crystal; space group; system; functional; remark; result
NiCo2Ir; -; slab model of the (11-20) surface, approximately 8 Å thick; r²SCAN; -; "D(E) averaged from about 0.2 eV below to about 0.2 eV above EF 0.880 states/eV per atom; near-EF spin polarization -62.18 %; largest local spin magnetic moment μ_spin 2.191 μB"
orthorhombic NbHf3VC5; Imm2; -; rev-vdW-DF2; -; D(E) averaged from about 0.2 eV below to about 0.2 eV above EF 0.309 states/eV per atom
tetragonal Y4SiSe3; I4/mmm; (100)-oriented surface, film 14.3 angstroms in thickness; HSE06; -; D(E) averaged from about 0.2 eV below to about 0.2 eV above EF 0.335 states/eV per atom
tetragonal Ni2MgSi2; I4/mmm; (100)-oriented surface, film 7.6 angstroms in thickness; GGA-PBEsol; -; D(E) averaged from about 0.2 eV below to about 0.2 eV above EF 0.502 states/eV per atom
monoclinic Al4Cu5Co; C2/m; -; BEEF-vdW; -; "D(E) averaged from about 0.2 eV below to about 0.2 eV above EF 0.501 states/eV per atom; near-EF spin polarization -35.85 %; largest local spin magnetic moment μ_spin 1.017 μB"
orthorhombic PdPtLa2Mg4; Amm2; -; r²SCAN; -; D(E) averaged from about 0.2 eV below to about 0.2 eV above EF 0.509 states/eV per atom
MgHf2Ni4Al; P-3m1; -; r2SCAN+rVV10; -; D(E) averaged from about 0.2 eV below to about 0.2 eV above EF 0.605 states/eV per atom
orthorhombic Ga3NAsSb; Imm2; -; HISS; -; D(E) averaged from about 0.2 eV below to about 0.2 eV above EF 0.147 states/eV per atom
orthorhombic Sc2SiSe; Cmcm; (001)-oriented surface, film 7.4 angstroms in thickness; LDA; doubtful: the average over energy may be far from the value at the Fermi level itself, and can even change the other way; D(E) averaged from about 0.2 eV below to about 0.2 eV above EF 0.713 states/eV per atom
cubic CuPdIrTi; F-43m; -; TASK; -; "D(E) averaged from about 0.2 eV below to about 0.2 eV above EF 0.281 states/eV per atom; average electron speed at the Fermi level 4.438 10⁵ m/s"
tetragonal Co5Mn; P4/mmm; (110)-oriented surface, film 6.9 angstroms in thickness; HSE03; doubtful; D(E) averaged from about 0.2 eV below to about 0.2 eV above EF 0.236 states/eV per atom
monoclinic PdCoY4; C2/c; (001)-oriented surface, film 5.1 angstroms in thickness; HSE06; -; D(E) averaged from about 0.2 eV below to about 0.2 eV above EF 0.521 states/eV per atom
hexagonal Al2Sc; P6/mmm; -; mBEEF; -; "D(E) averaged from about 0.2 eV below to about 0.2 eV above EF 0.372 states/eV per atom; average electron speed at the Fermi level 5.635 10⁵ m/s"
tetragonal Sc5As4Se; I4/m; -; r²SCAN; -; D(E) averaged from about 0.2 eV below to about 0.2 eV above EF 0.215 states/eV per atom
orthorhombic Ru2YCP; Cmcm; -; HSE03; -; D(E) averaged from about 0.2 eV below to about 0.2 eV above EF 0.271 states/eV per atom
Ir2CoNi; I-4m2; (100) surface, 3.6 Å film; r²SCAN; -; "D(E) averaged from about 0.2 eV below to about 0.2 eV above EF 1.009 states/eV per atom; near-EF spin polarization -41.42 %; largest local spin magnetic moment μ_spin 2.151 μB"
tetragonal Rh3Ir; I4/mmm; (100)-oriented surface, film 3.8 angstroms in thickness; MS-B86bl; -; D(E) averaged from about 0.2 eV below to about 0.2 eV above EF 1.861 states/eV per atom
IrNi5; P-62m; (10-10) surface, 7.5 Å film; HSE03; -; "D(E) averaged from about 0.2 eV below to about 0.2 eV above EF 0.320 states/eV per atom; near-EF spin polarization -35.75 %; largest local spin magnetic moment μ_spin 1.135 μB"
orthorhombic WNbTaSi6; Fmm2; (100)-oriented surface, film 4.6 angstroms in thickness; r2SCAN+D3(BJ)-ATM+SOC; -; D(E) averaged from about 0.2 eV below to about 0.2 eV above EF 0.636 states/eV per atom
VW; P4/nmm; -; LDA; -; "D(E) averaged from about 0.2 eV below to about 0.2 eV above EF 0.849 states/eV per atom; average electron speed at the Fermi level 5.161 10⁵ m/s"
tetragonal BiAu3Mg2; P4/mmm; (101)-oriented surface, film 9.5 angstroms in thickness; HSE06; -; D(E) averaged from about 0.2 eV below to about 0.2 eV above EF 0.362 states/eV per atom
BaPt2Zn4; P42/mnm; (100) surface, 3.9 Å film; HSE06; -; D(E) averaged from about 0.2 eV below to about 0.2 eV above EF 0.179 states/eV per atom
hexagonal Cu3Co2Ti3; P-62m; -; GGA-PBEsol; -; "D(E) averaged from about 0.2 eV below to about 0.2 eV above EF 0.672 states/eV per atom; Voigt–Reuss–Hill shear modulus 69.29 GPa; Young's modulus E in the Hill approximation 182.1 GPa; elastic stiffness c11 268.5 GPa; elastic stiffness c12 114.6 GPa; elastic stiffness c13 120.5 GPa"
hexagonal AlCo3; P-6m2; (11-20)-oriented surface, film 6.4 angstroms in thickness; WC; -; "D(E) averaged from about 0.2 eV below to about 0.2 eV above EF 0.996 states/eV per atom; near-EF spin polarization -48.16 %; largest local spin magnetic moment μ_spin 1.858 μB"
orthorhombic CuGe2As3; Imm2; (010)-oriented surface, film 11.8 angstroms in thickness; HISS+SOC; -; D(E) averaged from about 0.2 eV below to about 0.2 eV above EF 0.119 states/eV per atom
tetragonal Ru2VNb; P4/mmm; (110)-oriented surface, film 6.2 angstroms in thickness; HISS; -; D(E) averaged from about 0.2 eV below to about 0.2 eV above EF 0.520 states/eV per atom
rhombohedral AlIn3P4; R-3m; (11-20)-oriented surface, film 9.5 angstroms in thickness; rVV10; -; D(E) averaged from about 0.2 eV below to about 0.2 eV above EF 0.335 states/eV per atom
tetragonal Ga2CuPdCa; I-4m2; (100)-oriented surface, film 6.4 angstroms in thickness; GGA-PBEsol; doubtful; D(E) averaged from about 0.2 eV below to about 0.2 eV above EF 0.511 states/eV per atom
Zn3PtY3Si2; -; slab model of the (10-10) surface, around 12 Å in thickness, indices relative to the ordered structure's axes, outermost Y exchanged for La; r²SCAN; -; D(E) averaged from about 0.2 eV below to about 0.2 eV above EF 0.455 states/eV per atom
cubic InZnNiPd; F-43m; (110)-oriented surface, film 10.9 angstroms in thickness; GGA-PBEsol; -; D(E) averaged from about 0.2 eV below to about 0.2 eV above EF 0.502 states/eV per atom
orthorhombic CoHfSi3; Cmmm; -; r²SCAN; -; D(E) averaged from about 0.2 eV below to about 0.2 eV above EF 0.260 states/eV per atom
tetragonal AgPt2Mo; P4/mmm; (110)-oriented surface, film 7.9 angstroms in thickness; WC; -; D(E) averaged from about 0.2 eV below to about 0.2 eV above EF 0.739 states/eV per atom